## Pd3Zr (Pm-3m), neutral vacant palladium site
r2SCAN with the RPA's correction results
energy of a vacancy of Pd with the RPA's correction: 2.64 eV

## CsNaO3Ti (Cmcm)
r²SCAN results
calculated band gap: 3.94 eV

## Ca3Cs4F10 (I4/mmm)
r²SCAN results
density: 4.18 g/cm³
energy above competing phases: 0 meV/atom
cohesive energy: 4.68 eV/atom

## Nd4Te3Zn (Pm-3m)
r2SCAN+rVV10 results
remark: 4f levels left out
calculated band gap: 0.00 eV

## Sc2ZrN3 (Immm), (101) surface
RPA, on RPBE's structures results
adsorption energy of CO in the RPA: -1.10 eV

## orthorhombic magnesium silicon nitride(120) surface
r²SCAN results
surface energy: 2.30 J/m2

## O7Si2SrTi(010) surface (Cmcm)
r2SCAN+rVV10 results
semilocal electron affinity: 1.79 eV
semilocal ionisation energy: 6.04 eV

## Ag2BeO4Si (I-4)
r²SCAN results
volume: 11.1 Å³/atom

## NaGdGeO4 (Pnma)
r2SCAN+rVV10 results
bulk modulus: 94 GPa

## Hf5Sb2V (I4/mcm)
r²SCAN results
bulk modulus: 113 GPa

## Pb3Y5 (P63/mcm)
revTPSS results
volume: 28.9 Å³/atom

## Al31Bi16NiSb16 (C2)
r2SCAN+rVV10 results
density: 5.30 g/cm³
energy above competing phases: 66 meV/atom
cohesive energy: 3.30 eV/atom
states at Fermi level: 0.00 per eV per atom

## ScPdSi (Pnma)
RPBE results
adsorption energy of H by RPBE: -0.34 eV
adsorption energy of S by RPBE: -2.048 eV
adsorption energy of H less that of S by RPBE: 1.71 eV

## MoPZr(11-21) surface (P-62m)
RPBE results
adsorption energy of H by RPBE: -1.06 eV
adsorption energy of Cl by RPBE: -2.37 eV
adsorption energy of H less that of Cl by RPBE: 1.31 eV

## AgS2Y4(023) surface (Cmcm)
r²SCAN results
surface energy: 1.01 J/m2

## NTaZr(110) surface (P4/nmm)
the study of a molecule's splitting in DFT (r2SCAN, on a path from the gas that only a learned potential relaxed) results
remark: on (110)
barrier to splitting gaseous H2 in r2SCAN: 0 eV

## As2O8PbSr2 (R-3m)
PBEsol results
bulk modulus: 90 GPa

## ordered Sn0.125Ge0.875Te (R3m)
r2SCAN+rVV10 results
magnetic moment: 0.00 μB/atom

## AuBe15Ge16P32 (P-4)
r²SCAN results
shear modulus: 56 GPa
Young's modulus: 140 GPa

## Sc5Hf3N8 (R-3m)
PBEsol results
density: 8.08 g/cm³
energy above competing phases: -6 meV/atom
states at Fermi level: 0.20 per eV per atom

## hexagonal PtSn
PBEsol results
mean surface energy of the equilibrium shape: 1.229 J/m²
share of the equilibrium shape on its main form of face: 43 %
flatness of the equilibrium shape: 1
elongation of the equilibrium shape: 1.27
sphericity of the equilibrium shape: 0.95
formation energy of a 5 nm particle: -0.392 eV per atom

## CdN2Ti3 (P63/mmc)
r²SCAN results
volume: 12.7 Å³/atom

## Ag2CdGeSe2S2 (C2)
G0W0@r2SCAN results
calculated band gap by G0W0: 1.35 eV

## Cr3N (P6322)
PBEsol results
density: 7.14 g/cm³
energy above competing phases: 28 meV/atom
states at Fermi level: 0.90 per eV per atom

## Ca2ZnO3 (Cmc21)
r²SCAN results
calculated band gap: 2.97 eV

## Bi7Ga16S32Ta (I4)
r2SCANh results
calculated band gap: 1.82 eV

## ordered Ga0.5Al0.5Sb (R3m)
derived from HSE06, and from the study of doping limits (r2SCAN+rVV10, against HSE06's band edges) results
span between the two doping limits: 2.02 eV

## CoSi15(CN2)8N16 (P1)
r²SCAN results
largest atomic moment: 2.80 μB
magnetisation: 0.00 T
lead of parallel spins over the best other order: -1 meV per magnetic atom

## C2GaV5 (P63/mmc)
r²SCAN results
volume: 11.7 Å³/atom

## Sc2SeSi (Cmcm)
r2SCAN+rVV10 results
shear modulus: 65 GPa
Young's modulus: 159 GPa

## FeO48P16Sn4Zn3 (P2)
r²SCAN results
lowest optical vibration at Γ: 38 cm⁻¹
highest vibration at Γ, without the longitudinal shift: 1351 cm⁻¹

## Na2ReO3 (P63/mcm), (10-12) surface
r²SCAN results
surface energy: 0.58 J/m2